Calculated properties

[rev-vdW-DF2] TaSnPtS6 (space group P3m1), -3% uniaxial strain parallel to [1-100]: D(E) averaged from about 0.2 eV below to about 0.2 eV above EF = 0.220 states/eV per atom, total energy per atom referenced to zero strain = 7.899 meV atom⁻¹, uniaxial stress (tension positive) = -4.107 GPa
[DFT-PBE] Cd2Bi (space group P6_3/mmc), at 6 GPa: D(E) averaged from about 0.2 eV below to about 0.2 eV above EF = 0.439 states/eV per atom
[DFT (LDA)] Al4AsSb3 (space group Cmmm), at 2 GPa: D(E) averaged from about 0.2 eV below to about 0.2 eV above EF = 0.437 states/eV per atom
[WC] platinum (space group Fm-3m): D(E) averaged from about 0.2 eV below to about 0.2 eV above EF = 1.778 states/eV per atom, Fermi-surface average of vF = 4.323 10⁵ m/s